Calculated properties

We ran r²SCAN+rVV10 shifted to the HSE06 gap on C15H11ClLiN3O4 (P-1) and found that its zero-frequency electronic refractive index is 1.84, its high-frequency dielectric constant ε∞ is 3.37, its 589 nm refractive index is 1.91, its Δn (long-wavelength limit) is 0.484, its refractive-index anisotropy at 589 nm is 0.582 and its reciprocal dispersive power is 14.

We ran r²SCAN shifted to the HSE06 gap on Li4HoTm3S8 (R-3m) and found that its zero-frequency electronic refractive index is 2.32, its high-frequency dielectric constant ε∞ is 5.38, its 589 nm refractive index is 2.43, its Δn (long-wavelength limit) is 0.095, its refractive-index anisotropy at 589 nm is 0.117 and its reciprocal dispersive power is 16.